Calculated properties

When chalcopyrite LiGaTe2 is calculated with PBE+D3, the K0 is 35 GPa.

We ran MACE-MPA-0 (machine-learned potential) on CsLiO (P63/mmc, hexagonal) and found that its K0 is 36 GPa.

We ran PET-MAD-S 1.6 (machine-learned potential) on SnSi4C5 (P3m1, trigonal) and found that its K0 is 196 GPa.

We ran SevenNet-0 (machine-learned potential) on cubic SrCl2 and found that its K0 is 37 GPa. Measurements on SrCl2 (Fm-3m) find a bulk modulus of 33.5 GPa (fluorite, 300 K, adiabatic, from single-crystal constants, pulse ultrasonic elastic constants).

We ran PET-MAD-S 1.6 (machine-learned potential) on W3GeSi5 (Cm, monoclinic) and found that its K0 is 197 GPa.

When alpha-NaAlO2 (R-3m) is calculated with GGA-PBEsol, the K0 is 135 GPa.

When Cu (Fm-3m) is calculated with PET-OMat-S (machine-learned potential), the K0 is 145 GPa. Measurements on Cu (Fm-3m) find a bulk modulus of 137 GPa (fcc, 298 K).

When Ag4PdNiSn2 (Pm, monoclinic) is calculated with SevenNet-0 (machine-learned potential), the K0 is 95 GPa.

We ran SevenNet-l3i5 (machine-learned potential) on HfZr (R-3m) and found that its K0 is 102 GPa.

We ran MACE-MPA-0 (machine-learned potential) on TiIr2NbO8 (Cmmm, orthorhombic) and found that its K0 is 222 GPa.

When Ta4C3N (Pm-3m) is calculated with PET-OMAD-S (machine-learned potential), the K0 is 309 GPa.

When RhNiAl2 (C2/m) is calculated with GGA-PBEsol, the K0 is 171 GPa.

When Mn3FeNi12 (P4/mmm, tetragonal) is calculated with MEAM (force field), the K0 is 178 GPa.

We ran PET-OMat-S+D3(BJ) (machine-learned potential) on GaP (F-43m) (on the lattice of GaAs) and found that its K0 is 43 GPa. Measurements on unstrained GaP (F-43m) find a bulk modulus of 89.3 GPa.

We ran LDA on bcc Fe (Im-3m) and found that its K0 is 259 GPa. Experimentally, it has a bulk modulus of 165 GPa.

When In3AsSb2 (P3m1, trigonal) is calculated with GGA-PBEsol, the K0 is 46 GPa.

When InGaAl2O6 (Cm, monoclinic) is calculated with MACE-MPA-0 (machine-learned potential), the K0 is 152 GPa.

When MnCoPtNi (Pmmm, orthorhombic) is calculated with PET-OMat-S (machine-learned potential), the K0 is 119 GPa.

When InGaBi2 (P-4m2) is calculated with PET-OMat-S (machine-learned potential), the K0 is 31 GPa.

We ran MACE-MPA-0 (machine-learned potential) on Sr2ScTaO6 (P4/mmm, tetragonal) and found that its K0 is 153 GPa.

When LuNbO4 (P21, monoclinic) is calculated with MACE-MPA-0 (machine-learned potential), the K0 is 179 GPa.

When Na2ZnTe2 (P21/c, monoclinic) is calculated with SevenNet-l3i5 (machine-learned potential), the K0 is 20 GPa.

When LiPtCd2 (Fm-3m, cubic) (in the LiPtIn2 lattice) is calculated with PET-OMAD-S (machine-learned potential), the K0 is 80 GPa.

We ran PET-OMat-S (machine-learned potential) on Ag2SeS (R-3m, rhombohedral) and found that its K0 is 80 GPa.